First-principles data

AuCu3-type ScIn3 by DFT-r2SCAN → a 4.492 Å; vs observed: a = 4.477 Å (Cu3Au type)
the aqueous reaction CH3C(O)OOH + SiH(OH)3 → CH3COOH + Si(OH)4, undissociated molecules at 1 mol/L in pure water, no explicit solvent by DLPNO-CCSD(T)/CBS//B3LYP-D4 plus ωB97M-V/SMD solvation (remark: checked against only a few measurements) → ΔG at 25 °C -458.6 kJ mol⁻¹
Bi interstitial in carbon-doped oxide (SiCOH) with CH3:Si = 2:3, charge state 0, averaged over the lowest-energy site in each cell by r2SCAN+rVV10 on r2SCAN geometries (remark: not checked against measurements; the glass is a bond-switching model) → dissolution energy relative to bulk Bi 2.22 eV, formation energy with μ_Bi set to the energy of an isolated Bi atom -0.32 eV
m-HfO2, O vacancy, fourfold O site, neutral, 1e20 defects/cm³, axes a < b < c by PBEsol (partly with r2SCAN force constants) + T-matrix and Boltzmann transport (remark: the same calculation in r2SCAN missed its lab check; the host's anharmonic force constants fit less well than usual; a lower structure may have been missed; this charge state may not be the stable one) → κph (∥ a, 300 K) 12.4 W/(m K), b-axis lattice thermal conductivity κ_lat at 300 K 14.1 W/(m K), phonon thermal conductivity normal to the (001) plane at 300 K 10.7 W/(m K)
zinc-blende InP, Ta interstitial by DFT-HSE06 → nearest-neighbor Ta-P distance (charge state +1) 2.36 Å
intermetallic NiAl (Pm-3m), surface step with line direction [1-11] on the (110) plane, unreconstructed, monatomic height by r2SCAN+rVV10 on rescaled PBEsol geometries (remark: this method missed its lab check) → ratio of this step's formation energy per unit length to that of the step along [001] 1.46, isolated-ledge energy per unit length extrapolated from vicinal surfaces with 5.8–12.9 Å wide terraces 148.4 meV/Å
Si2N2O (Cmc21), Al on Si's site next to interstitial H, charge -1, spin 1/2, about C1 symmetry by DD-PBE0 on HSE06 geometries (remark: this charge is never the stable one) → total spin population on the Al atoms 0.00 electrons, total spin population on the H atoms 0.85 electrons, total spin population on the N atoms 0.10 electrons, total spin population on the O atoms 0.05 electrons, total spin population on the Si atoms 0.00 electrons
adsorbate-free β-Si3N4(0001), etch step *NH + HF(g) → F (on 1 Si) + *NH-H (HF splitting its H-F bond; once the site has reacted with 1 HF), 1.50 nm² surface cell by HSE06-D3(BJ)//r2SCAN+rVV10 (remark: not checked against measurements; the surface is metastable, as it has a lower form) → adsorption energy E_ads before reaction (negative = exothermic) -0.53 eV, ΔE (separated reactants → product) -2.65 eV
Cu substituting for Ni at the coincidence interface of NiAl(110) with O-terminated α-quartz SiO2(0001), most stable site, one solute atom per 1.74 nm², matched at 15:8 surface cells, rotated by 30°, SiO2 strained by 2.9% and 0.8% by DFT-r2SCAN (remark: an idealized interface, with no sites tried inside the SiO2; the partner has distorted) → shortest Cu-Ni distance from the solute 2.40 Å, shortest Cu-Al distance from the solute 2.61 Å, shortest Cu-O distance from the solute 3.31 Å, Q_Bader(Cu solute) -0.31 e, atomic volume of the Cu solute (Voronoi) 15.6 Å3
gaseous Rh(OH)2⁻, triplet, anion of: dihydroxorhodium by ωB97X-D3(BJ) → Rh–O distance (center to ligand) 1.972 Å, ∠O–Rh–O 179 °
RuO2(a) → RuO(a) + O(a) on the Ru(0001) surface with a preadsorbed iodine density of 5.9 atoms/nm², surface cell area 1.02 nm² by r2SCAN+rVV10//rev-vdW-DF2 (remark: the same calculation in rev-vdW-DF2 missed its lab check on clean surfaces' barriers; the barrier may be too high, as the path starts above the reactants' lowest state) → forward barrier Ea,fwd, referenced to the adsorbed reactant 0.27 eV, ETS − E(separately adsorbed products) 0.96 eV, TS energy shift, covered minus clean surface, gas-referenced 1.23 eV
InGaZnO4 (amorphous, low density, 4.75 g/cm³), O atom (bonded to 1 In and 3 Zn at 1.92 to 2.27 Å), sample 4, generated by quenching, no defect introduced by r2SCAN with semicore states (remark: such values missed their lab check; a learned potential made the glass) → NQCC C_Q for ¹⁷O -0.60 MHz
gas-phase reaction Ga(OtBu) → Ga(OH) + Me2C=CH2 by ωB97M-V//PBE0-D3(BJ) (remark: not checked against measurements) → single-step enthalpy barrier at 298 K 256.1 kJ mol⁻¹, one-step Gibbs energy of the transition state relative to the reactants at 298 K and 1 bar 255 kJ mol⁻¹, one-step Gibbs energy of the transition state relative to the reactants at 500 K and 1 bar 255 kJ mol⁻¹, one-step Gibbs energy of the transition state relative to the reactants at 700 K and 1 bar 254 kJ mol⁻¹
a 4-atom Ti cluster on monolayer 1T-HfS2, lowest form found, unreacted with the surface by r2SCAN+rVV10 (remark: this method missed its lab check) → per-atom dissociation energy of the supported cluster into isolated adatoms -0.28 eV, adatom detachment energy (one atom, final state an isolated adatom) -0.88 eV, formation energy per atom relative to the bulk metal 1.01 eV, binding energy per atom relative to free atoms (positive = bound) 3.86 eV, fragmentation energy, N → 2 + 2 atoms, both fragments adsorbed -0.54 eV
amorphous 2:1:1 indium-gallium-zinc oxide, Zn atom (neighbours O at 1.90, 1.98 and 1.99 Å; H at 1.80 Å; nearest metal Zn at 2.70 Å; 1.8 Å from the defect) at an O vacancy holding one H (charge 0; as H on metal; the missing O was bonded to 1 In, 1 Ga and 1 Zn; nearest metals Zn at 2.0 Å, Ga at 2.2 Å, In at 2.2 Å, Ga at 3.0 Å and Zn at 3.5 Å) by HSE06 on r2SCAN geometries (remark: a learned potential made the glass; the structure isn't a minimum in HSE06; it may ionize in a larger cell; this form is never the stable one in HSE06) → spin-up minus spin-down s-electron count in the atomic PAW sphere 0.007 electrons, p-projected spin density integrated over the atomic PAW sphere 0.013 electrons, d-orbital spin population in the atom's PAW sphere 0.004 electrons
Cu (Fm-3m), free-standing 0.72 nm thick (100) film, 4 atomic layers, with 7.8 N atoms/nm² adsorbed in an ordered layer on the top face, 300 K, current along [011] by PBEsol on rescaled r2SCAN geometries (remark: not checked against measurements) → ballistic conductance per unit width 5.19 G₀/nm, conductance per unit cross-section in the ballistic limit 0.565 ×10¹⁵ S/m², specific ballistic conductance (G/A) divided by its bulk value 0.477, conductivity normalised by its bulk value at the same constant τ 0.336, ballistic conductance ratio G/G_clean (same crystallographic direction) 0.457
β-phase ZrF4(100), reaction ZrI3* + F* → Zr vacancy + ZrFI3(g) at a top Zr atom (originally bonded to 6 F), 1.54 nm² surface cell by ωB97M-V//r2SCAN+rVV10 (remark: not checked against measurements) → E_des of the etch product 2.40 eV
Si0.5Ge0.5(100), with OH on each dimer's Si and H on its Ge, on alternate sides of the row, reaction O-H* + SiMe3(NMe2) → O-SiMe3* + HNMe2 (SiMe3(NMe2) = (dimethylamino)trimethylsilane), 1.22 nm² supercell by r2SCAN+rVV10 (remark: one random arrangement of the alloy) → dTS(H–N) of the bond formed in the reaction 1.04 Å, dTS(Si–O) of the bond formed in the reaction 2.31 Å, O–H separation at the saddle point for the bond that breaks 1.69 Å, Si–N separation at the saddle point for the bond that breaks 1.90 Å, lower bound on the magnitude of the imaginary vibrational frequency at the transition state 97 cm-1, zero-point vibrational energy (ZPVE) correction to the transition-state energy vs separated reactants 0.12 eV
rhombohedral AlF3, Ru interstitial by DD-RSH-CAM (remark: a lower state may be missing; less sure for a partly filled d or f shell; the host's gap may be too wide; this method missed its lab check) → ε(2+/+) − Ev 6.83 eV, Ec − ε(2+/+) 8.69 eV, ε(+/-) − Ev 12.43 eV, Ec − ε(+/-) 3.09 eV, ε(-/2-) − Ev 13.43 eV, Ec − ε(-/2-) 2.08 eV
OH-terminated α-cristobalite SiO2(101) bearing 4.9 single Si–OH groups per square nanometer, C atom (in a molecule with no bond to the surface; bonded to H and 2 N) of intact adsorbed imidazole, 0.61 nm⁻² coverage by PBEsol ΔSCF on r2SCAN+rVV10 geometries (remark: not checked against measurements) → core-level C 1s binding-energy shift (relative to C bonded to H and 2 N in gaseous imidazole) -0.14 eV
oxygen vacancy near the interface of (0001)-oriented Al0.25Ga0.75N with Al2O3, a-Al2O3/Al0.25Ga0.75N(0001) (Ga face) interface 1, site in the a-Al2O3 0.8 Å from the interface, 2 Al + 1 Ga neighbours by DFT-HSE06 (remark: one site in one model) → total spin moment in charge state +1 1 Bohr magnetons, smallest Al-Ga spacing across the vacancy for defect charge +1 3.27 Å, maximum on-site spin moment from Hirshfeld partitioning, on Ga, charge state +1 0.36 Bohr magnetons
the gas-phase reaction SeH(NH2) → SeH + NH2 by a collision-limit estimate on ωB97M-V//PBE0-D3(BJ) (remark: not checked against measurements) → upper limit of log10 k∞ (k∞ in s⁻¹) at 200 °C -8.4, upper limit of log10 k∞ (k∞ in s⁻¹) at 300 °C -3.9, upper limit of log10 k∞ (k∞ in s⁻¹) at 400 °C -0.8
Ta (Im-3m), Ti substituting for Ta at the unstable stacking fault for 1/2[1-11] slip on (110) by RPBE on r2SCAN geometries (remark: not checked against measurements) → ΔE_seg (site adjacent to the fault plane, nearest position, negative = segregation favored) -0.120 eV
hydroxylated m-ZrO2(-111) (4.5 bridging OH nm⁻²) after exchange of 4.5 OH nm⁻² for Br, reaction OH(surface) + HBr(g) → Br(surface) + H2O(g), 1.33 nm² surface cell by HSE06//r2SCAN+rVV10 (remark: not checked against measurements) → coverage-averaged reaction energy, 0 → this coverage -0.37 eV, ΔEr averaged over the coverage interval starting at 3.0 nm⁻² and ending at this coverage -0.02 eV
reaction Mo((CH3)3CN)2(N(CH3)2)2(NH3)* → Mo((CH3)3CN)2(N(CH3)2)(NH3)* + N(CH3)2* on Mo/N-terminated β-Mo2N(001) by RPBE//rev-vdW-DF2 (remark: the program warned about an electronic state) → forward barrier Ea,fwd, referenced to the adsorbed reactant 0.51 eV
gaseous ReO2(NH2), name: amidodioxorhenium by ωB97M-V//ωB97X-D3(BJ) (remark: not checked against measurements; spin-contaminated) → vertical detachment energy (VDE) of the anion 2.36 eV
the reaction MoCl2* → MoCl* + Cl* on Mo(111) by r2SCAN+rVV10//rev-vdW-DF2 (remark: the same calculation in rev-vdW-DF2 missed its lab check) → forward barrier Ea,fwd, referenced to the adsorbed reactant 0.24 eV
β-Ga2O3 (C2/m), Zn on Ga's site, in its lowest form at each charge by DD-r2SCAN (remark: not checked against measurements) → relaxation volume for q = +1, EF at the VBM 6.0 Å3, relaxation volume at charge +1, Fermi level at the bottom of the conduction band 13.2 Å3
isolated Ti atom on defective free-standing ML 1H-NbS2 (one V_S, upper S sublayer), as adsorbed, incident from above, supercell with 47 atoms in the sheet by rev-vdW-DF2 → φ on the metal-atom side 5.56 eV
Rh (Fm-3m), Br(i) diffusion, highest saddle point for 3D diffusion, Br coordinated by 6 Rh, host Rh displaced from lattice sites by DFT-r2SCAN → lower vibrational energy ħω of Br perpendicular to the migration path (host atoms fixed) 37 meV, vibrational quantum of Br for the higher of two modes orthogonal to the reaction coordinate (rigid host) 43 meV
gaseous Y(iPr-fmd)⁺, doublet, cation of: (N,N'-diisopropylformamidinato)yttrium by ωB97X-D3(BJ) → Y–N distance (center to ligand) 2.178 Å, ∠N–Y–N 63 °
shorted metal-ferroelectric-metal structure of Pca2_1 Hf0.5Zr0.5O2(111) with Ru(0001) as top and bottom electrodes, 6 cation planes thick, ordered alloy, hcp Ru strained to fit the film, abrupt single-domain model, polarization counted from cubic fluorite, with La in place of all the outermost cations and 1/2 O removed for each outermost cation at its top interface, polarized away from the top interface by PBEsol on r2SCAN+rVV10 geometries (remark: the same calculation in HSE06 missed its lab check) → Φn (P pointing away from the interface) 2.18 eV, n-type Schottky barrier with polarisation pointing towards the interface 1.69 eV, hole injection barrier at the electrode from which the polarization points away 1.81 eV, φBp at the interface where P points from the film into the electrode 2.30 eV